Computed values

compound, space group, case, method, result
ordered Li₂S₀.₅Se₀.₅, #123, -, r2SCAN, lattice parameter along the a axis 4.115 Å; length of lattice vector c 5.834 Å
LaNiGa3, I4mm, "Ba substituting for La, 1 in 5", HSE06, mean density of states in a window of roughly ±0.4 eV centred on E_F 0.391 states/eV per atom
W₂Ir₉Pt, #123, "neutral point defect V_Ir (site 3 of 4), 48-atom supercell, referenced to the pure elements", PET-OMat-S (machine-learned potential), formation enthalpy 2.8 eV
Hf3ZrSb2As2, P3m1, "neutral Sb-on-As antisite (next to 6 Hf), 32-atom cell", r2SCAN, mean density of states in a window of roughly ±0.4 eV centred on E_F 0.289 states/eV per atom